First-principles data

DFT (r2SCAN) gives trigonal AgIrSr6 in P-31c a calculated electronic band gap E_g with SOC included of 0.00 eV. DFT (r2SCAN) predicts that orthorhombic Ag5RuY6 in Cmmm has an elastic stiffness C44 of 33.3 GPa, an elastic stiffness C55 of 31.7 GPa and an elastic stiffness C66 of 23.2 GPa. DFT (r2SCAN) predicts that orthorhombic SnPdTb in Pnma has an unscreened free-carrier plasma energy ħω_p of 3.75 eV, a minimum unscreened ħω_p over polarizations of 3.48 eV, a lowest plasmon frequency of 13.75 eV, a total solar absorptance of an opaque surface of 50 %, a visible light transmittance of a 10 nm film of 37 % and a width of the hyperbolic frequency range of 0.00 eV. r2SCAN+rVV10 predicts that hexagonal GaLaSb2 in P6/mmm has an average Bader volume of La of 22.9 Å3, an average Bader volume of Ga of 19.3 Å3 and an average Bader volume of Sb of 33.5 Å3. hybrid DFT (HSE06) gives monoclinic CuO2F2 in C2/m a calculated smallest direct gap of 3.83 eV. DFT (r2SCAN) gives Ir-193 Moessbauer spectrometry of tetragonal Ir9Ru2Fe in P4/mmm an average Mössbauer isomer shift (IS) referenced to iridium metal of 0.40 mm/s. DFT (r2SCAN) gives hexagonal In3Au3Cu2Pd in P-62m an interband contribution to ε_2 at 3 eV of 10 and an interband contribution to ε_2 at 5 eV of 5.2. DFT (r2SCAN) predicts that tetragonal Pt2ZrCa in P4/mmm has a Drude plasma energy ħΩ_p of 5.06 eV, an rms Fermi velocity ⟨v_F²⟩^(1/2) of 6.01 ×10⁵ m/s, a ρ_0λ product of 12.3 ×10⁻¹⁶ Ω m², a min. plasma freq. of 4.63 eV, an ω_p,max of 5.27 eV and a ρ_0λ along the best axis of 12.1 ×10⁻¹⁶ Ω m². GW (G0W0 from r2SCAN) predicts that HgCd3Te4 in P-4m2 has a calculated smallest direct gap of 1.22 eV, a Z factor at the valence band edge of 0.75, a spectral weight of the quasiparticle peak at the CBM of 0.78, a calculated electronic band gap E_g with SOC included of 0.97 eV and a calculated spin-orbit-corrected direct band-gap energy of 0.97 eV. Experimentally, Cd0.75Hg0.25Te (alloy, F-43m) has an optical gap of 1.15 eV (film, electrodeposited as x = 0.72, annealed at 300 C with Hg loss, optical absorption). DFT (r2SCAN) gives LaCoAl in P21/c an interband contribution to ε_2 at 3 eV of 17 and an interband contribution to ε_2 at 5 eV of 7.7. DFT (r2SCAN) predicts that tetragonal PtCaAs in I4_1md has a density of states at the Fermi energy of 0.35 per eV per atom. DFT (r2SCAN) gives rhombohedral Al2ScCON in R-3m a ΔH_f of -1.81 eV per atom.